First-principles data

formula & space group & system & functional & result \\
\hline
LaAu$_{4}$Ge$_{2}$ (1 5 0) surface & Cmmm, no. 65 & - & r2SCAN meta-GGA & γ$_{surf}$ 0.77 J m-2 \\
Mn3Fe2Ge3 & P63/mcm & (0001) surface & RPBE & RPBE adsorption energy of H -0.52 eV \\